Compound & Space group & Case & Theory & Remark & Result \\
\hline
hexagonal In$_{5}$C$_{3}$N & No. 186 & -0.75% biaxial strain in the (10-10) plane & vdW-DF2 & - & energy relative to the unstrained cell 0.881 meV/atom; mean in-plane stress, positive in tension -0.912 GPa \\
hexagonal SrGa$_{2}$As$_{2}$ & No. 194 & on the lattice of SrGa2P2 & HSE & - & calculated band gap 0.53 eV \\
tetragonal CrMnPt$_{6}$ & No. 123 & -1% biaxial strain in the (110) plane & GGA-PBEsol & doubtful & energy relative to the unstrained cell 4.007 meV/atom \\
tetragonal ordered Hf$_{0.2}$Zr$_{0.8}$Zn & No. 123 & +1.6% uniaxial strain along [100] & GGA-PBEsol & - & calculated band gap 0.00 eV \\
orthorhombic PbSi$_{5}$Ge$_{6}$ & No. 21 & - & vdW-DF3-opt2 & - & volume 22.8 Å³/atom \\
tetragonal Y$_{2}$Pd$_{2}$In & No. 127 & - & GGA-PBEsol & - & bulk modulus 95 GPa \\
La3Ni4Ga2 & C2/m & -0.8% biaxial strain in the (100) plane & GGA-PBEsol & - & density of states within about 0.2 eV of the Fermi level 0.799 states/eV per atom; energy relative to the unstrained cell 0.843 meV/atom; mean in-plane stress, positive in tension -0.741 GPa \\
tetragonal Zr$_{8}$Zn$_{2}$GaPd & No. 89 & - & r²SCAN & - & calculated band gap 0.00 eV \\
orthorhombic BaYCuS$_{3}$ & No. 63 & - & HSE & - & calculated band gap 2.14 eV \\
triclinic C$_{6}$H$_{8}$Cl$_{6}$Cu$_{2}$N$_{4}$ & No. 2 & -0.8% biaxial strain in the (001) plane & HSE06+D3(BJ) & not the ground state & largest spin moment on one atom 0.638 μB \\
cubic LiNbIrAl & No. 216 & - & GGA-PBEsol & doubtful: the gap is so narrow that the bands may be crossed or inverted & calculated band gap 0.04 eV \\
monoclinic CuAsSe$_{4}$ & No. 12 & - & BEEF-vdW & - & density of states within about 0.2 eV of the Fermi level 0.512 states/eV per atom \\
cubic TiCo$_{4}$Ni & No. 216 & - & GGA-PBEsol & without LO-TO splitting & top optical phonon 420 cm-1 \\
orthorhombic Ba$_{2}$Pd$_{3}$SiZn$_{4}$ & No. 21 & - & GGA-PBEsol & - & volume 20.1 Å³/atom \\
SnZr2S3Se3 & R3 & - & HSE06+D3(BJ) & doubtful: it includes the strain energy of another functional's geometry & energy of formation -1.23 eV/atom \\
tetragonal InAlB$_{2}$As$_{4}$ & No. 121 & - & WC & - & hole mass (harmonic mean over directions) 0.145 m_e \\